| compound | symmetry | method | heat of formation [eV atom⁻¹] |
|---|---|---|---|
| FeSb2O4 | P42/mbc | r²SCAN | -1.4 |